At the rev-vdW-DF2 level, the band of the umbrella of CH3 bonded to Si (the higher in wavenumber of 2 such; 2 modes per cell) at the reacting site after the step O-H* + HfCl4 → O-HfCl3* + HCl on TMS-functionalized SiO2(101) (α-cristobalite, 2.4 OTMS and 2.4 OH per nm²) (supercell cross-section 1.6 nm²) (remark: such values missed their lab check in r2SCAN+rVV10; one of several forms of this termination; the product may have lower forms) shows an intensity-weighted mean harmonic frequency of 1240 cm-1.